Computed values

Compound; Case; Functional; Remark; Result
(2×1) reconstruction of clean Si(001); "band of the scissor of GeH2 bonded to Ge (mixed with the scissor of GeH2 bonded to Ge and Si; one mode per cell) at the reacting site after the step Ge2H6(g) → Ge2H5* + H* (at neighbouring atoms of two dimers in one row (bare Si and bare Si)), cell area 2.4 nm²"; PBEsol; "not checked against measurements; the product may have lower forms"; I_IR per cell (E ⊥ surface) 1.7 km/mol
a-SiO2 surface at a coverage of 4.1 OH/nm²; "band of the Si-O stretch of OH bonded to Si (mixed with the motion of the slab's own bonds; the lower in wavenumber of 2 such; one mode per cell) at the reacting site before the step O-H* + O-SiMe2(NMe2)* → (O)2SiMe2* + HNMe2 (earlier: SiMe2(NMe2)2 binds at O-H and loses NMe2 as HNMe2), cell area 1.5 nm²"; PBEsol; "not checked against measurements; one small patch, and a learned potential made the glass; rough, from few k-points"; total in-plane IR intensity per cell (both components added) 370 km/mol